Calculated properties

- Nb2Ti2CN3 (Cmmm, #65), -2.25% uniaxial strain along [001], other dimensions held: DFT (PBEsol) avg. NN distance r_NN 2.121 angstrom, shortest N nearest-neighbour distance 2.137 angstrom, maximum first-shell N–neighbour separation r_max 2.229 angstrom
- WMo3Te8 (Pm, #6), +2% biaxial strain in the (001) plane, other dimensions held: PBE+D3(BJ) avg. NN distance r_NN 2.737 angstrom, shortest W nearest-neighbour distance 2.703 angstrom, maximum first-shell W–neighbour separation r_max 2.920 angstrom
- Mg4SeTe3 (P3m1, #156), -1.5% biaxial strain in the (0001) plane, other dimensions held: DFT-LDA avg. NN distance r_NN 2.651 angstrom, shortest Se nearest-neighbour distance 2.526 angstrom, maximum first-shell Se–neighbour separation r_max 2.600 angstrom
- Li4TiH4 (I4/m, #87): DFT (PBEsol) (remark: doubtful) avg. NN distance r_NN 1.924 angstrom, c-axis length 3.783 angstrom
- HfZrC2 (R-3m, #166), +3.38% shear strain between [1-100] and [11-20]: DFT (PBEsol) avg. NN distance r_NN 2.291 angstrom, shortest C nearest-neighbour distance 2.285 angstrom, maximum first-shell C–neighbour separation r_max 2.353 angstrom
- Ag3Li3Sn2 (Pmm2, #25), on the lattice of Ag3Zn3Sn2: DFT (PBE) avg. NN distance r_NN 2.838 angstrom, mean bond length between the Li site and its 10 nearest neighbours 2.970 angstrom
- tetragonal Sr2MgMoO6, +2.4% uniaxial strain along [100], other dimensions held: DFT (PBEsol) avg. NN distance r_NN 2.067 angstrom, shortest Mo nearest-neighbour distance 1.917 angstrom, maximum first-shell Mo–neighbour separation r_max 1.923 angstrom
- Hf2TiS6, sheet: DFT (PBEsol) avg. NN distance r_NN 2.467 angstrom, vertical distance between the top and bottom atoms 2.954 angstrom, unit cell dimension a 3.529 angstrom, unit-cell edge length b 18.31 angstrom, mean bond length between the Ti site and its 6 nearest neighbours 2.435 angstrom
- orthorhombic BaTiO3, +3% uniaxial strain along [010], other dimensions held: DFT (PBE) avg. NN distance r_NN 2.060 angstrom, shortest Ba nearest-neighbour distance 2.766 angstrom, maximum first-shell Ba–neighbour separation r_max 3.093 angstrom
- CuMnSb (I-4m2, #119), +2% biaxial strain in the (001) plane, other dimensions held: DFT (PBE) avg. NN distance r_NN 2.674 angstrom, shortest Sb nearest-neighbour distance 2.674 angstrom, maximum first-shell Sb–neighbour separation r_max 2.674 angstrom
- Cu3Se2 (P4mm, #99), on the lattice of Cu3Te2: r2SCAN meta-GGA avg. NN distance r_NN 2.503 angstrom, average distance from the Se site to the atoms in its nearest-neighbour shell 2.638 angstrom
- 1T-PtS2 (P-3m1, #164), -3.6% biaxial strain in the (0001) plane, other dimensions held: rev-vdW-DF2 avg. NN distance r_NN 2.373 angstrom, shortest Pt nearest-neighbour distance 2.373 angstrom, maximum first-shell Pt–neighbour separation r_max 2.373 angstrom